Calculations on substitutional K on the In site (K_{In}) in InSb-I with r2SCAN+rVV10 yield a d_min(K–Sb), q = 0 of 3.19 angstrom and a K dopant offset from the lattice site at q = 0 of 1.64 angstrom.